Computed values

We ran MACE-MPA-0 (machine-learned potential) on CdHgZnTe3 (Cm) and found that its G_Hill is 14.98 GPa, its Young's modulus (Voigt–Reuss–Hill average) is 39.62 GPa, its polycrystalline Poisson's ratio ν (Hill average) is 0.323, its polycrystalline longitudinal elastic wave velocity v_l is 3.054 km/s, its polycrystalline shear wave velocity is 1.563 km/s and its elastic Debye temperature θ_D is 160.3 K. We ran r²SCAN on a Br atom occupying a Cl lattice site (1-fold site) in ZrCl4 (P-1) (substitution level 1/24) (remark: doubtful: it includes the strain energy of another functional's geometry) and found that its ΔE_sub is 0.41 eV. When Ta substituting for W in WO3 (P-421m) (25% Ta) is calculated with PW91 (remark: doubtful: the moment doesn't fit the electron count, so bands are partly filled on this k-mesh), the total spin magnetic moment of the cell is 0.552 μ_B and the largest local spin magnetic moment μ_spin is 0.093 μ_B. We ran PBE on the (11-20) InGaAsSb surface (R3m) (6.4 Å thick) and found that its conduction band minimum below the vacuum level is 4.68 eV. We ran r²SCAN+D3(BJ)-ATM on the (10-11) surface of rhombohedral Bi (R-3m) (15.1 Å film) and found that its γ_surf is 0.46 J/m2. Experimentally, Bi (phase not stated) has a mean surface energy of 0.501 J/m² (509 to 518 K). We ran SevenNet-0+D3(BJ) (machine-learned potential) on Ca12BiP2Sb3O3 (Fmm2) and found that its enthalpy of formation is -1.71 eV per atom. When AuCu5Sn6 (P-3m1) is calculated with PW91, the density of states within about 0.4 eV of the Fermi energy is 0.347 states/eV per atom. We ran PBEsol on a neutral Al vacancy (site 1 of 3) in Ga4Al3As7 (Cm) (42-atom cell, μ_i = μ_i(pure element)) and found that its E_form is 3.75 eV. When Bi substituting for Se in PdSe2 (Pbca) (1 in 16) is calculated with r²SCAN, the density of states within about 0.4 eV of the Fermi energy is 0.518 states/eV per atom. We ran rigid-ion Morse (force field) on the (0001) ilmenite-type ZnSnO3 surface (14.0 Å thick) and found that its γ_surf is 0.87 J/m2. We ran HSE06@PBE on a two-dimensional structure of CdI2-type MgI2 (layer number N = 1) and found that its conduction band minimum below the vacuum level is 2.38 eV. We ran LDA on the (100) InGa2P3 surface (Imm2) (7.9 Å thick) and found that its conduction band minimum below the vacuum level is 4.22 eV. We ran PBEsol on the (11-20) CaMn2P2 surface (P-3m1) (3.7 Å thick) and found that its density of states within about 0.2 eV of the Fermi energy is 0.582 states/eV per atom, its spin polarization around the Fermi energy is -8.46 % and its largest local spin magnetic moment μ_spin is 2.801 μ_B. We ran PBE on the (11-20) ferroelectric LiNbO3 surface (R3c) (7.7 Å thick) and found that its IP is 6.99 eV. When AgTaS3 (Cmcm) is calculated with PBEsol, the density of states within about 0.4 eV of the Fermi energy is 0.073 states/eV per atom. We ran SevenNet-l3i5 (machine-learned potential) on K2RbTi3P3Br6 (P-62m) and found that its mean atomic volume is 29.8 Å3/atom. We ran HSE06@PBE on the (010) surface of In4AlP3As2 (Cm) (6.2 Å film) and found that its theoretical smallest direct gap is 1.288 eV. When ScGaTa2O8 (Cm) is calculated with PBE, the enthalpy of formation is -2.68 eV per atom. We ran HSE06@PBE on NaS2 (I-42d) and found that its theoretical band gap E_g is 3.04 eV. When MgAl2 (P-3m1) is calculated with BLYP, the density of states within about 0.2 eV of the Fermi energy is 0.405 states/eV per atom. When V substituting for Ti in C54 TiSi2 (Fddd) (8.33% V) is calculated with revTPSS, the density of states within about 0.4 eV of the Fermi energy is 0.346 states/eV per atom. When a neutral Te vacancy in a sheet of HfTaS2Te2 (36-atom cell, μ_i = μ_i(pure element)) is calculated with PBE (remark: doubtful: it includes the strain energy of another functional's geometry), the E_form is 1.84 eV. We ran r²SCAN on the (001) surface of MgCuAl2 (Cmcm) (3.5 Å film) (remark: doubtful: it includes the strain energy of another functional's geometry) and found that its γ_surf is 1.60 J/m2. When AlInB6P4Sb4 (Cm) is calculated with PET-OMat-S (machine-learned potential), the mean atomic volume is 17.6 Å3/atom. When the (100) WRuO4 surface (Cmmm) (10.2 Å thick) is calculated with PBE, the E_vac − E_F is 5.55 eV. We ran PBEsol on Zr2AlC MAX phase and found that its density of states within about 0.2 eV of the Fermi energy is 0.351 states/eV per atom. We ran PBE on the (010) D011 NiAl3 surface (3.7 Å thick) and found that its density of states within about 0.2 eV of the Fermi energy is 0.842 states/eV per atom. When the (100) surface of YCrO3 (Pnma) (11.2 Å film) is calculated with r²SCAN (remark: not the ground state), the net magnetization is 0.60 Bohr magnetons per atom. When the (100) CdMnTe2 surface (Pmn2_1) (6.9 Å thick) is calculated with PBE (remark: not the ground state), the mean nearest-neighbour (NN) spacing is 2.717 Å, the height difference between the highest and lowest nuclei in the film is 5.021 Å and the min. internuclear distance is 2.663 Å. We ran HSE06@PBE on a thin film exposing the (110) face of InAs (t ≈ 9 Å, outermost As atoms replaced with P) and found that its conduction band minimum below the vacuum level is 4.02 eV. When neutral antisite vanadium on the Si sublattice in VCoSi (F-43m) (simulation box of 24 atoms) is calculated with r²SCAN, the total spin magnetic moment of the cell is 0.938 μ_B and the largest local spin magnetic moment μ_spin is 0.512 μ_B. We ran PBE on the (10-10) surface of ZrRe2 (P63/mmc) (4.6 Å film) and found that its density of states within about 0.2 eV of the Fermi energy is 1.714 states/eV per atom.